Simulation summary

According to G0W0@r2SCAN, TaW4Ru (P4mm) (start: r²SCAN) has a G0W0 electron lifetime at 2 eV of 9.9 fs, a single-shot GW inelastic MFP of excited electrons at 2 eV of 4.4 nm, a G0W0 hole lifetime at 2 eV of 13.5 fs, an inelastic scattering length of holes at 2 eV in the G0W0 approximation of 5.9 nm and a single-shot GW inelastic MFP of excited electrons at 5 eV of 1.2 nm. According to G0W0@r2SCAN, MgAu4Zn3 (Im-3m) has a G0W0 electron lifetime at 2 eV of 18.8 fs, a single-shot GW inelastic MFP of excited electrons at 2 eV of 21.9 nm, a single-shot GW inelastic MFP of excited electrons at 5 eV of 4.6 nm, a G0W0 hole lifetime at 2 eV of 15.4 fs and an inelastic scattering length of holes at 2 eV in the G0W0 approximation of 17.0 nm. At the G0W0@r2SCAN level, Ga2Pt2Ge (P-3m1) shows a G0W0 electron lifetime at 2 eV of 8.8 fs, a single-shot GW inelastic MFP of excited electrons at 2 eV of 9.8 nm, a single-shot GW inelastic MFP of excited electrons at 5 eV of 2.5 nm, a G0W0 hole lifetime at 2 eV of 15.2 fs and an inelastic scattering length of holes at 2 eV in the G0W0 approximation of 8.9 nm. At the G0W0@r2SCAN level, PtSe4 (P21/c) shows a G0W0 electron lifetime at 2 eV of 5.2 fs, a single-shot GW inelastic MFP of excited electrons at 2 eV of 1.7 nm, a single-shot GW inelastic MFP of excited electrons at 5 eV of 1.0 nm, a G0W0 hole lifetime at 2 eV of 3.7 fs and an inelastic scattering length of holes at 2 eV in the G0W0 approximation of 1.1 nm.